Calculated properties

Q: What does DFT (r2SCAN) give for the (11-20) surface of Y4Ag2InGa (R-3m) (7.7 Å film)?
A: The calculated electronic band gap is 0.00 eV.

Task: estimate the DFT (r2SCAN) result for the (110) face of Sr2OTe (Cmcm, orthorhombic) (d_slab = 8.1 Å).
Answer: calculated E_g^dir 2.533 eV

Q: What does r²SCAN+D3(BJ) give for a sheet of Zr3TiSe8 (R-3m) (1 layer)?
A: The energy of cleavage is 0.33 J/m2.

Task: estimate the DFT (PBEsol) result for a neutral Te vacancy (site 4 of 5) in Cd4HgTe5 (Cm) (30-atom cell, from the pure elements).
Answer: formation energy 1.90 eV

Q: What does SOGGA give for a silicon substitutional on gallium (Si(Ga)) (site 4 of 7) in Ga7N3P4 (Cm, monoclinic) (substitution level 1/21)?
A: The substitution energy is -0.33 eV.

Task: estimate the DFT (r2SCAN) result for the (110) surface of HfZr3Au2 (P4mm) (6.9 Å film).
Answer: surface energy σ 1.89 J/m2

Task: estimate the r²SCAN+rVV10 result for the (11-20) face of SrGaSi (strontium gallium silicide) (P-6m2, hexagonal) (d_slab = 4.2 Å).
Answer: E_vac − E_F 3.49 eV

Q: What does hybrid DFT (HSE06) give for the (010) face of alpha-OsP4 (d_slab = 4.7 Å)?
A: The average nearest-neighbor distance is 2.218 Å, the slab thickness between the outermost nuclei is 4.170 Å and the closest atom–atom distance is 2.204 Å.

Q: What does WC give for the (100) face of NbZnGa intermetallic (P4/nmm, tetragonal) (d_slab = 9.2 Å)?
A: The electronic DOS in a window of about ±0.2 eV centered on the Fermi energy is 0.584 states/eV per atom.

Task: estimate the PET-OMat-S (machine-learned potential) result for a chromium substitutional on ruthenium (Cr(Ru)) in TaRuP (tantalum ruthenium phosphide) (Pnma, orthorhombic) (substitution level 1/8).
Answer: substitution energy 0.35 eV

Task: estimate the r²SCAN+rVV10 result for the (10-11) surface of Co2CuSn4 (R-3m) (7.0 Å film).
Answer: electronic DOS in a window of about ±0.2 eV centered on the Fermi energy 0.688 states/eV per atom

Task: estimate the DFT (r2SCAN) result for Na5CuAs2 (sodium copper arsenide) (C2/m, monoclinic).
Answer: a-axis length 8.681 Å, b 5.003 Å, c lattice constant 8.698 Å, crystallographic density D_x 3.058 g/cm³, average nearest-neighbor distance 2.744 Å and mean Cu–neighbor distance (2 nearest neighbors) 2.284 Å

Q: What does DFT (r2SCAN) give for Bi substituting for Sb (5-fold site) in La2ZrRh4Sb3 (P-4m2) (1 in 9)?
A: The electronic DOS in a window of about ±0.4 eV centered on the Fermi energy is 0.694 states/eV per atom.

Q: What does DFT-LDA give for CeCuOTe (P4/nmm)?
A: The total magnetic moment per atom is 0.25 μ_B/atom.

Q: What does hybrid DFT (HSE06) give for the (001) face of Sb5Se8 (F-43m, cubic) (d_slab = 17.5 Å) (remark: doubtful: the cells may differ in a second way, such as a distortion that only some of them made, so their differences needn't come from the stated change)?
A: The E_vac − E_F is 4.63 eV.

Task: estimate the PET-MAD-S 1.6 (machine-learned potential) result for Hf2Si (hafnium silicide) (P-62m, hexagonal).
Answer: bulk elastic modulus 129 GPa

Task: estimate the DFT (PBEsol) result for CaRu2Ga3 intermetallic (Cmcm, orthorhombic).
Answer: electronic DOS in a window of about ±0.4 eV centered on the Fermi energy 0.570 states/eV per atom

Task: estimate the TM result for an aluminum substitutional on boron (Al(B)) (3-fold site) in alpha-LaB3O6 (substitution level 1/12).
Answer: calculated width of the largest electronic gap close to E_F 5.005 eV and calculated gap between the highest occupied and lowest unoccupied levels 5.005 eV

Task: estimate the HSEsol result for Rh2NiAl4 intermetallic (R-3m, rhombohedral).
Answer: electronic DOS in a window of about ±0.2 eV centered on the Fermi energy 0.227 states/eV per atom

Task: estimate the r²SCAN+rVV10 result for Co substituting for Ir in RuIr3 (Pm-3m) (1 in 24).
Answer: electronic DOS in a window of about ±0.4 eV centered on the Fermi energy 0.860 states/eV per atom, electron spin polarization in an energy window around E_F -1.62 %, total spin moment per cell 2.357 μ_B and largest atomic spin magnetic moment 1.931 μ_B

Task: estimate the hybrid DFT (HSE06) result for a two-dimensional (2D) nanosheet of HfSn2S2Se4.
Answer: calculated width of the largest electronic gap close to E_F 1.153 eV and calculated gap between the highest occupied and lowest unoccupied levels 1.153 eV

Task: estimate the GW (G0W0 from r²SCAN) result for Si substituting for Al (site 1 of 2) in LiHAlPO5 (P-1) (1 in 4).
Answer: calculated width of the largest electronic gap close to E_F 5.287 eV and calculated gap between the highest occupied and lowest unoccupied levels 2.050 eV

Task: estimate the PBEsol+DMFT result for a neutral O vacancy (site 1 of 6) in HfTi2O6 (P1) (36-atom cell).
Answer: largest long-lived d-shell local moment in the paramagnetic state 0.896 μ_B and largest equal-time local magnetic moment of any d shell 1.377 μ_B

Q: What does r²SCAN+SOC give for the (101) face of MoNi4 intermetallic (I4/m, tetragonal) (d_slab = 8.9 Å)?
A: The electronic DOS in a window of about ±0.2 eV centered on the Fermi energy is 0.994 states/eV per atom.

Q: What does GAM give for the (11-20) face of AcGaF6 (actinium gallium fluoride) (R-3m, rhombohedral) (d_slab = 7.1 Å)?
A: The calculated electronic band gap is 6.29 eV.

Q: What does RPA@r²SCAN give for ZnCuS2 (zinc copper sulfide) (P-4m2, tetragonal) (remark: doubtful: it includes the strain energy of another functional's geometry)?
A: The formation energy referenced to the F-43m phases of ZnS and CuS is 78.89 meV atom⁻¹.

Task: estimate the PET-OMAD-S (machine-learned potential) result for a neutral Au vacancy (site 4 of 4) in Ba2Au5As3 (P-4m2) (30-atom cell, from the pure elements).
Answer: formation energy 0.51 eV

Q: What does r²SCAN+SOC give for Hf3Rh2NiInAl2 (Cm, monoclinic)?
A: The electronic DOS in a window of about ±0.4 eV centered on the Fermi energy is 0.444 states/eV per atom.

Q: What does DFT (r2SCAN) give for a neutral zirconium-on-zinc antisite defect (Zr(Zn)) in Zr2RuZn3 intermetallic (R-3m, rhombohedral) (24-atom simulation cell, with respect to the elemental phases)?
A: The formation energy is 0.70 eV.

Task: estimate the hybrid DFT (HSE06) result for NbMoW6 (Pmmm).
Answer: electronic DOS in a window of about ±0.4 eV centered on the Fermi energy 0.343 states/eV per atom

Task: estimate the DFT (r2SCAN) result for the (100) face of Ni3Al2 intermetallic (Fdd2, orthorhombic) (d_slab = 6.3 Å) (remark: doubtful: the cells may differ in a second way, such as a distortion that only some of them made, so their differences needn't come from the stated change).
Answer: slab thickness between the outermost nuclei 4.462 Å and closest atom–atom distance 2.317 Å

Q: What does OFR2 give for the (100) face of MgZrRh intermetallic (Pnma, orthorhombic) (d_slab = 11.1 Å)?
A: The E_vac − E_F is 3.69 eV.